DFT results

amorphous Ga-Zn-O with Ga:Zn = 5:1, Ga atom (bonded to 5 O at 1.86 to 2.15 Å), defect-free quenched configuration #3 by r2SCAN with semicore states (remark: such values missed their lab check; a learned potential made the glass) -> quadrupole coupling C_Q of ⁷¹Ga -15.3 MHz
amorphous In-Ga-Zn oxide (In:Ga:Zn = 2:3:1), Ga atom (bonded to 5 O at 1.85 to 2.33 Å), defect-free, quenched sample 4 by LAK on r2SCAN geometries (remark: such values missed their lab check; a learned potential made the glass; the sign means little, as η is near 1) -> quadrupole coupling C_Q of ⁷¹Ga -15.8 MHz
amorphous Ga-Zn-O with Ga:Zn = 2:1, Ga atom (bonded to 4 O; to 5 O without the defect; 2.50 Å from the defect) at an O vacancy (charge +2; the missing O was bonded to 2 Ga and 1 Zn; nearest metals Zn at 1.9 Å, Ga at 2.5 Å, Ga at 2.8 Å, Ga at 2.8 Å and Ga at 3.2 Å) by LAK on r2SCAN geometries (remark: such values missed their lab check; a learned potential made the glass; the sign means little, as η is near 1) -> quadrupole coupling C_Q of ⁷¹Ga 6.1 MHz
amorphous In-Ga-O with In:Ga = 1:2, Ga atom (bonded to 4 O; 2.77 Å from the defect) at an O vacancy with one H 2.3 Å away (charge -1; as H on metal; the missing O was bonded to 1 In and 3 Ga; the metals nearest to the vacant site are Ga at 1.6 Å, Ga at 1.7 Å, Ga at 2.3 Å, In at 2.7 Å and Ga at 3.3 Å) by r2SCAN (remark: such values missed their lab check; a learned potential made the glass; metals trap two of the electrons, and in HSE06 such forms are almost never as stable as charge +1) -> quadrupole coupling C_Q of ⁷¹Ga -16.5 MHz, field-gradient asymmetry η 0.45
amorphous-phase Ga₂O₃, Ga atom (bonded to 5 O; 3.48 Å from the defect) at interstitial H (charge -1; as a hydroxyl; nearest metals Ga at 2.3 Å, Ga at 2.5 Å, Ga at 2.7 Å, Ga at 2.8 Å and Ga at 3.0 Å) by r2SCAN (remark: such values missed their lab check; a learned potential made the glass; metals trap two of the electrons; includes a lasting rearrangement of the glass) -> quadrupole coupling C_Q of ⁷¹Ga -12.1 MHz, field-gradient asymmetry η 0.29
amorphous Ga-Zn-O with Ga:Zn = 1:1, Ga atom (bonded to 4 O at 1.80 to 1.87 Å) (the lower in coupling of 2 such), defect-free quenched configuration #7 by r2SCAN with semicore states (remark: such values missed their lab check; a learned potential made the glass) -> quadrupole coupling C_Q of ⁷¹Ga -25.9 MHz
amorphous In-Ga-O with In:Ga = 1:5, Ga atom (bonded to 5 O at 1.88 to 2.11 Å), defect-free quenched configuration #4 by LAK on r2SCAN geometries (remark: such values missed their lab check; a learned potential made the glass) -> quadrupole coupling C_Q of ⁷¹Ga -11.6 MHz